Simulation summary

DFT-HSE06 run on K₂Li₄BiSb in Pmm2, -1.5% uniaxial deformation along [001] finished: longest distance from K to its first shell of neighbours = 3.867 Å, mean transverse strain = 0.421 %
DFT-HSE06 run on KLi₂F₃ in Immm, -1.6% equibiaxial strain in (010) finished: longest distance from K to its first shell of neighbours = 3.418 Å, strain normal to the (010) plane = 1.579 %
DFT-r2SCAN run on K₂MgH₃F in Immm, -1% equibiaxial strain in (001) finished: longest distance from K to its first shell of neighbours = 2.815 Å, strain normal to the (001) plane = 0.622 %
DFT-r2SCAN run on CsK2Rb2F5 in C2/m, -3% uniaxial strain along [001] finished: longest distance from K to its first shell of neighbours = 2.794 Å, mean transverse strain = 1.075 %
DFT-r2SCAN run on K2ThCu2S4 in C2/m, +1.5% biaxial strain in the (100) plane finished: longest distance from K to its first shell of neighbours = 3.729 Å, strain normal to the (100) plane = -0.773 %
DFT-r2SCAN run on K₂AuBr₂Cl₂ in Cmmm, -0.5% equibiaxial strain in (001) finished: longest distance from K to its first shell of neighbours = 3.402 Å, strain normal to the (001) plane = 0.285 %
DFT-r2SCAN run on KBa₂BiO₅ in Immm, -3% equibiaxial strain in (010) finished: longest distance from K to its first shell of neighbours = 3.324 Å, strain normal to the (010) plane = 2.609 %
DFT-r2SCAN run on KGaSe2 in C2/c, +1.6% biaxial strain in the (001) plane finished: longest distance from K to its first shell of neighbours = 3.592 Å, strain normal to the (001) plane = -0.527 %
DFT-r2SCAN run on K₂HfF₄BrCl in Cm, pressurized to 1.5 GPa finished: longest distance from K to its first shell of neighbours = 2.781 Å, change in volume = -7.211 %
DFT-r2SCAN run on K₂CaCl₄ in C2/m, +1% equibiaxial strain in (010) finished: longest distance from K to its first shell of neighbours = 3.641 Å, strain normal to the (010) plane = -0.521 %
DFT-r2SCAN run on K3H2F in Immm, at 1.5 GPa finished: longest distance from K to its first shell of neighbours = 2.754 Å, change in volume = -6.422 %